Computed values

bare (111)-oriented iridium surface, Cl atom (in Cl4W; bonded to W, and to Ir of the surface; one of 3 alike) of the adsorbed product of the step WCl5 → WCl4* + Cl*, coverage = 0.98/nm2 by r²SCAN on r²SCAN+rVV10 geometries (remark: the product may have lower forms) → Bader charge of Cl (ground state) -0.46 e, Bader charge of Cl (with the core hole, counting its charge) 0.00 e, adsorbate's gain of Bader electrons with the core hole (which overstates the charge transfer) 0.73, range of the initial-state Cl 2p3/2 shifts over the like atoms (highest less lowest) 0.20 eV
WC (P-6m2), interstitial Cl, another low site, Cl takes a site of C and pushes that atom out, Cl next to 6 W and 9 C, host C displaced off the lattice sites, 0.05 Å from the nearest ideal C site by DFT-r2SCAN → Bader charge of Cl -0.86 e, Bader volume of Cl 12.4 Å³
HfB2 (P6/mmm), Cl migration by the interstitial mechanism, at the highest saddle for diffusion in three dimensions, Cl next to 2 B by DFT-r2SCAN → Bader charge of Cl -1.22 e, Bader volume of Cl 12.7 Å³
H-covered Ge(100)-p(2×1) with all dimers doubly occupied (one H per dimer Ge), Cl atom (bonded to Ge of the surface) of the adsorbed product of the step Ge-H* + BCl3 → Ge-Cl* + BHCl2, coverage = 0.78/nm2 by r²SCAN on r²SCAN+rVV10 geometries (remark: the product may have lower forms) → Bader charge of Cl (ground state) -0.57 e, Bader charge of Cl (with the core hole, counting its charge) 0.08 e, adsorbate's gain of Bader electrons with the core hole (which overstates the charge transfer) 0.36
β-Si3N4(0001) with 6.0 F and 6.0 NH per nm², Cl atom (bonded to Ta; Cl-Ta 2.30 Å; one of 4 alike) of intact adsorbed TaCl5, coverage 0.67 per nm² by r²SCAN on r²SCAN+rVV10 geometries → Bader charge of Cl (ground state) -0.50 e, Bader charge of Cl (with the core hole, counting its charge) 0.10 e, adsorbate's gain of Bader electrons with the core hole (which overstates the charge transfer) 0.07, range of the initial-state Cl 2p3/2 shifts over the like atoms (highest less lowest) 0.10 eV
bare (110)-oriented molybdenum surface, Cl atom (bonded to Si) of intact adsorbed SiMeCl3, coverage = 0.89/nm2 by r²SCAN on r²SCAN+rVV10 geometries (remark: at best metastable, as a reacted form is lower) → Bader charge of Cl (ground state) -0.74 e
silicon (100) surface (2×1) whose dimers each carry one hydrogen atom and one OH group, with all the groups on the same side of the row, Cl atom (in Cl4Si2; bonded to Si; one of 4 alike) of the adsorbed product of the step O-H* + O-Si(SiCl3)Cl2* → (O)2Si(SiCl3)Cl* + HCl (earlier: Si2Cl6 binds at O-H and loses Cl as HCl; SiCl3 = trichlorosilyl), coverage = 0.85/nm2 by r²SCAN on r²SCAN+rVV10 geometries (remark: the surface is metastable, as it has a lower form; the product may have lower forms) → Bader charge of Cl (ground state) -0.73 e, Bader charge of Cl (with the core hole, counting its charge) 0.03 e, adsorbate's gain of Bader electrons with the core hole (which overstates the charge transfer) 0.11, range of the initial-state Cl 2p3/2 shifts over the like atoms (highest less lowest) 0.21 eV
bare Pt(111), Cl atom (bonded to 3 Pt of the surface; one of 2 alike) of the adsorbed product of the step SiH2Cl* → SiH2* + Cl* (earlier: SiH2Cl2 dissociates at its bond to Cl), coverage 0.94 per nm² by r²SCAN on r²SCAN+rVV10 geometries (remark: the program warned about the relaxation's electronic state; the product may have lower forms) → Bader charge of Cl (ground state) -0.32 e, Bader charge of Cl (with the core hole, counting its charge) 0.03 e, adsorbate's gain of Bader electrons with the core hole (which overstates the charge transfer) 0.69, range of the initial-state Cl 2p3/2 shifts over the like atoms (highest less lowest) 0.11 eV
bare (110) face of NiAl, Cl atom (bonded to W) of intact adsorbed WOCl4, coverage = 1.08/nm2 by r²SCAN on r²SCAN+rVV10 geometries (remark: partly dissociated, with a bond stretched by over 18%) → Bader charge of Cl (ground state) -0.49 e
OH-terminated α-cristobalite SiO₂(101) bearing 4.9 single Si–OH groups per square nanometer, Cl atom (in ClHO2V; bonded to V) of the adsorbed product of the step O-VOCl2* + H2O → O-VOCl(OH)* + HCl (earlier: VOCl3 binds at O-H and loses Cl as HCl), coverage = 0.61/nm2 by r²SCAN on r²SCAN+rVV10 geometries (remark: the product may have lower forms) → Bader charge of Cl (ground state) -0.49 e, Bader charge of Cl (with the core hole, counting its charge) 0.14 e, adsorbate's gain of Bader electrons with the core hole (which overstates the charge transfer) 0.19
(2×1)-reconstructed Si₀.₅Ge₀.₅(100) with each dimer atom capped by a single Cl, surface Cl atom (bonded to Mo of the adsorbate; 0.8 Å below the adsorbate-free surface's top heavy atom) beside reacted MoO2Cl2 (turned into Cl3MoO2 (with Cl from the slab, on Si)), coverage = 0.82/nm2 by r²SCAN on r²SCAN+rVV10 geometries (remark: one random arrangement of the alloy; other products may be lower) → Bader charge of Cl (ground state) -0.55 e
bare (101̄0) face of GaN, Cl atom (in Cl3Si; bonded to Si, and to Ga of the surface) of reacted SiCl4 (split into Cl3Si (on Ga and N) and Cl (on Ga)), coverage = 1.01/nm2 by r²SCAN on r²SCAN+rVV10 geometries (remark: other products may be lower) → Bader charge of Cl (ground state) -0.70 e, Bader charge of Cl (with the core hole, counting its charge) -0.01 e, adsorbate's gain of Bader electrons with the core hole (which overstates the charge transfer) 0.22